DFT results

[TASK on r2SCAN geometries] rutile GeO2 (P42/mnm) with W on 4.17% of the Ge sites (1.5×10²¹ cm⁻³), periodic array of neutral dopants, at the undoped r2SCAN lattice, site symmetry mmm, no spin-orbit coupling (remark: not checked against measurements; another form is close in energy, and other methods may prefer it): magnetic moment per dopant atom = 2 μB, magnetisation projected onto the W atom = 1.65 μB, magnetic moment μNN on the neighbors of W = -0.08 μB
[LAK on r2SCAN geometries] GaAlAs2 (P-4m2) with C on 6.25% of the Ga sites (6.8×10²⁰ cm⁻³), ordered alloy, periodic array of neutral dopants, at the undoped r2SCAN lattice, no spin-orbit coupling (remark: not checked against measurements): magnetic moment per dopant atom = 0.79 μB, magnetisation projected onto the C atom = 0.10 μB, magnetic moment μNN on the neighbors of C = 0.16 μB
[LAK on r2SCAN geometries] 4H-SiC (P63mc) with a substitutional Tl concentration of 1.3×10²¹/cm³ (2.78% of Si lattice sites), periodically repeated neutral dopants, h site coordinated by 4 C, r2SCAN lattice constants of the pristine host, site symmetry 3m, no SOC (remark: not checked against measurements; another form is close in energy, and other methods may prefer it): magnetic moment per dopant atom = 0.99 μB, magnetisation projected onto the Tl atom = 0.09 μB, magnetic moment μNN on the neighbors of Tl = 0.34 μB
[LAK on r2SCAN geometries] InAlP2 (P-4m2) with Si replacing 3.12% of the P atoms, i.e. 6.8×10²⁰ Si atoms per cm³, ordered-alloy model without spin-orbit coupling, periodic arrangement of neutral dopant atoms, undoped bulk r2SCAN cell dimensions (remark: not checked against measurements): magnetic moment per dopant atom = 1 μB, magnetisation projected onto the Si atom = 0.15 μB, magnetic moment μNN on the neighbors of Si = 0.14 μB
[TASK on r2SCAN+rVV10 geometries] heavily Ge-doped γ-InSe (R3m), [Ge] = 3.4×10²⁰ cm⁻³ (2% of In sites), bulk layered crystal, periodic neutral dopants, site beside 3 Se and 1 In (upper half of its layer, along z), undoped r2SCAN+rVV10 lattice, site symmetry 3m, no SOC (remark: not checked against measurements; another form is close in energy, and other methods may prefer it): magnetic moment per dopant atom = 1 μB, magnetisation projected onto the Ge atom = 0.17 μB, magnetic moment μNN on the neighbors of Ge = 0.32 μB
[LAK on r2SCAN geometries] AlSb (F-43m) with 6.25% of the Al atoms replaced by Sn (1.1×10²¹ cm⁻³), regular array of uncharged dopant atoms, r2SCAN+rVV10-optimized cell of the undoped host, spin-orbit effects omitted (remark: not checked against measurements; its carriers are neither clearly free nor bound): magnetic moment per dopant atom = 0.76 μB, magnetisation projected onto the Sn atom = 0.08 μB, magnetic moment μNN on the neighbors of Sn = 0.27 μB
[TASK on r2SCAN geometries] AlSb (F-43m) with C on 1.56% of the Al sites (2.7×10²⁰ cm⁻³), periodic array of neutral dopants, at the undoped r2SCAN+rVV10 lattice, no spin-orbit coupling (remark: not checked against measurements): magnetic moment per dopant atom = 0.87 μB, magnetisation projected onto the C atom = 0.12 μB, magnetic moment μNN on the neighbors of C = 0.27 μB
[TASK on r2SCAN+rVV10 geometries] MoSe2 (2H polytype, P63/mmc) containing 6.7×10²⁰ F atoms per cm³ on 2.08% of its Se lattice sites, bulk layered, fixed cell of the undoped crystal (r2SCAN+rVV10), periodic neutral dopants, mirror-only m site, SOC excluded (remark: not checked against measurements; another form is close in energy, and other methods may prefer it): magnetic moment per dopant atom = 1 μB, magnetisation projected onto the F atom = 0.04 μB, magnetic moment μNN on the neighbors of F = 1.08 μB
[TASK on r2SCAN+rVV10 geometries] MoTe2 (2H polytype, P63/mmc) containing 2.6×10²⁰ I atoms per cm³ on 1% of its Te lattice sites, bulk layered structure, periodically repeated neutral impurities, r2SCAN+rVV10 lattice of the pure host, spin-orbit coupling not included (remark: not checked against measurements): magnetic moment per dopant atom = 0.47 μB, magnetisation projected onto the I atom = 0.00 μB, magnetic moment μNN on the neighbors of I = 0.41 μB
[LAK on r2SCAN+rVV10 geometries] Br-doped 2H-MoTe2 (P63/mmc, 6.25% of Te sites substituted, 1.6×10²¹ cm⁻³), bulk layered, fixed cell of the undoped crystal (r2SCAN+rVV10), periodic neutral dopants, mirror-only m site, SOC excluded (remark: not checked against measurements; another form is close in energy, and other methods may prefer it): magnetic moment per dopant atom = 1 μB, magnetisation projected onto the Br atom = 0.02 μB, magnetic moment μNN on the neighbors of Br = 1.43 μB
[r2SCAN] anatase TiO2 (I41/amd) containing 1.8×10²¹ cm⁻³ substitutional W on Ti sites (6.25% site fraction), periodic dopants in the neutral charge state, lattice vectors of the r2SCAN-relaxed undoped host, spin-orbit effects omitted (remark: not checked against measurements): magnetic moment per dopant atom = 0.91 μB, magnetisation projected onto the W atom = 0.37 μB, magnetic moment μNN on the neighbors of W = -0.02 μB
[LAK on r2SCAN geometries] InAlP2 (P-4m2) with Ge on 6.25% of the P sites (1.4×10²¹ cm⁻³), ordered alloy, periodic array of neutral dopants, at the undoped r2SCAN lattice, no spin-orbit coupling (remark: not checked against measurements; its carriers are neither clearly free nor bound): magnetic moment per dopant atom = 1 μB, magnetisation projected onto the Ge atom = 0.21 μB, magnetic moment μNN on the neighbors of Ge = 0.14 μB